Task: estimate the DFT-HSE06 result for the complex formed by Mg on a lattice site and Be on a lattice site (MgC–BeC) in cubic C (Fd-3m) (most stable configuration of each charge state).
Answer: ΔEf (q = 0) at a hydrostatic volume change ΔV/V0 = -1.5% 459 meV, ΔEf (q = 0) at a hydrostatic volume change ΔV/V0 = +1.5% -456 meV, E_f(ε) − E_f(0) for charge state q = 0, biaxial strain ε = -2% in the (001) plane, most favorable orientation 1031 meV, E_f(ε) − E_f(0) for charge state q = 0, biaxial strain ε = +2% in the (001) plane, most favorable orientation -1114 meV, ΔE_form (-1% strain, uniaxial stress ∥ [110], q = 0, most stable orientation) 223 meV and ΔE_form (+1% strain, uniaxial stress ∥ [110], q = 0, most stable orientation) -311 meV

Q: What does DFT-HSE06 give for Be on Al's site next to interstitial H in wurtzite AlN (P63mc) (in its lowest form at each charge) (remark: not checked against measurements)?
A: The ΔEf (q = 0) at a hydrostatic volume change ΔV/V0 = -1.5% is -2 meV, the ΔEf (q = 0) at a hydrostatic volume change ΔV/V0 = +1.5% is -2 meV, the strain-induced shift in formation energy under -2% in-plane biaxial strain on (001), charge state q = 0 is -222 meV, the strain-induced shift in formation energy under +2% in-plane biaxial strain on (001), charge state q = 0 is 184 meV, the ΔE_form (-1% strain, uniaxial stress ∥ [100], q = 0, most stable orientation) is -37 meV and the ΔE_form (+1% strain, uniaxial stress ∥ [100], q = 0, most stable orientation) is 35 meV.

Q: What does DFT-HSE06 give for the complex formed by a Cu interstitial and a S dopant on an O site (Cu_{i}–S_{O}) in m-HfO2 (most stable configuration of each charge state) (remark: the supercell may bias an open shell's anisotropy; not checked against measurements)?
A: The variation in defect formation energy with Fermi level at the top of the valence band, charge state +2, isotropic volume change of -1.5% is 216 meV, the variation in defect formation energy with Fermi level at the top of the valence band, charge state +2, isotropic volume change of +1.5% is -265 meV, the formation energy at -2% (001) biaxial strain relative to the unstrained crystal, charge state +2, Fermi level at the valence band maximum is 646 meV, the formation energy at +2% (001) biaxial strain relative to the unstrained crystal, charge state +2, Fermi level at the valence band maximum is -690 meV, the strain-induced shift in formation energy for charge state q = +2 with EF at the valence band maximum, uniaxial stress along [100], ε = -1% is 38 meV and the strain-induced shift in formation energy for charge state q = +2 with EF at the valence band maximum, uniaxial stress along [100], ε = +1% is -54 meV.

Task: estimate the DFT-HSE06 result for Zn on Ga's site next to interstitial Be in wurtzite GaN (P63mc) (in its lowest form at each charge) (remark: not checked against measurements).
Answer: variation in defect formation energy with Fermi level at the top of the valence band, charge state +1, isotropic volume change of -1.5% 122 meV, variation in defect formation energy with Fermi level at the top of the valence band, charge state +1, isotropic volume change of +1.5% -120 meV, formation energy at -2% (001) biaxial strain relative to the unstrained crystal, charge state +1, Fermi level at the valence band maximum 170 meV, formation energy at +2% (001) biaxial strain relative to the unstrained crystal, charge state +1, Fermi level at the valence band maximum -42 meV, E_form(ε = -1%) − E_form(ε = 0), uniaxial σ ∥ [100], q = +1, EF = EV, lowest-energy orientation 60 meV and E_form(ε = +1%) − E_form(ε = 0), uniaxial σ ∥ [100], q = +1, EF = EV, lowest-energy orientation 4 meV

Q: What does DFT-PBEsol give for S on a lattice site (SPt) in cubic Pt (Fm-3m) (remark: this method missed its lab check)?
A: The ΔEf at a hydrostatic volume change ΔV/V0 = -1.5% is 47 meV, the ΔEf at a hydrostatic volume change ΔV/V0 = +1.5% is -59 meV, the strain-induced change in formation energy for the most favourable defect orientation, (111) biaxial strain of +2% is -105 meV and the ΔE_form (+1% strain, uniaxial stress ∥ [100], most stable orientation) is -13 meV.

Task: estimate the DFT-HSE06 result for Zr on In's site in zinc-blende InP (F-43m) (in its lowest form at each charge).
Answer: variation in defect formation energy with Fermi level at the top of the valence band, charge state +1, isotropic volume change of -1.5% 24 meV, variation in defect formation energy with Fermi level at the top of the valence band, charge state +1, isotropic volume change of +1.5% -22 meV, formation energy at -2% (001) biaxial strain relative to the unstrained crystal, charge state +1, Fermi level at the valence band maximum 90 meV, formation energy at +2% (001) biaxial strain relative to the unstrained crystal, charge state +1, Fermi level at the valence band maximum 90 meV, strain-induced shift in formation energy for charge state q = +1 with EF at the valence band maximum, uniaxial stress along [110], ε = -1% 56 meV and strain-induced shift in formation energy for charge state q = +1 with EF at the valence band maximum, uniaxial stress along [110], ε = +1% 23 meV

Q: What does DFT-HSE06 give for the complex formed by a Mg dopant on an Al site and a C dopant on an Al site (MgAl–CAl) in corundum (Al2O3) (most stable configuration of each charge state) (remark: not checked against measurements)?
A: The ΔEf (q = 0) at a hydrostatic volume change ΔV/V0 = -1.5% is 127 meV, the ΔEf (q = 0) at a hydrostatic volume change ΔV/V0 = +1.5% is -138 meV, the strain-induced shift in formation energy under -2% in-plane biaxial strain on (001), charge state q = 0 is 39 meV, the strain-induced shift in formation energy under +2% in-plane biaxial strain on (001), charge state q = 0 is -132 meV, the ΔE_form (-1% strain, uniaxial stress ∥ [100], q = 0, most stable orientation) is 2 meV and the ΔE_form (+1% strain, uniaxial stress ∥ [100], q = 0, most stable orientation) is -33 meV.

Q: What does DFT-HSE06 give for Bi on Si's site next to In on Si's site in diamond cubic Si (Fd-3m) (in its lowest form at each charge)?
A: The ΔEf (q = 0) at a hydrostatic volume change ΔV/V0 = -1.5% is 240 meV, the ΔEf (q = 0) at a hydrostatic volume change ΔV/V0 = +1.5% is -234 meV, the E_f(ε) − E_f(0) for charge state q = 0, biaxial strain ε = -2% in the (001) plane, most favorable orientation is 395 meV, the E_f(ε) − E_f(0) for charge state q = 0, biaxial strain ε = +2% in the (001) plane, most favorable orientation is -400 meV, the ΔE_form (-1% strain, uniaxial stress ∥ [110], q = 0, most stable orientation) is 86 meV and the ΔE_form (+1% strain, uniaxial stress ∥ [110], q = 0, most stable orientation) is -99 meV.